Calculated properties

## MgPdF₆ (R3̄, rhombohedral), Na at the Mg position (NaMg), 1 in 4
r2SCAN+rVV10 results
calculated largest spacing between adjacent energy levels near the Fermi level: 2.114 eV
calculated E_gap (HOMO-LUMO): 0.000 eV

## Ga₆As₅Sb (P3m1, trigonal)
HSE06 results
calculated largest spacing between adjacent energy levels near the Fermi level: 0.468 eV
calculated E_gap (HOMO-LUMO): 0.468 eV

## K8Au2TeCl5 (Fmm2), close pair
HSE06 results
calculated largest spacing between adjacent energy levels near the Fermi level: 2.317 eV
calculated E_gap (HOMO-LUMO): 2.317 eV

## roquesite (copper indium sulfide), P at the In position (PIn), 1 in 8
HSE06 results
calculated largest spacing between adjacent energy levels near the Fermi level: 1.098 eV
calculated E_gap (HOMO-LUMO): 1.098 eV
lab value: undoped CuInS2 (chalcopyrite, I-42d): band gap 1.5 eV